DFT-r2SCAN predicts that diffusion of the Ge interstitial or interstitialcy along the Σ7 (321)[-111] symmetric tilt grain boundary in diamond-cubic Si (Q = 0) (remark: not checked against measurements) has a segregation energy from the same defect in bulk Si (negative if bound) of -2.71 eV.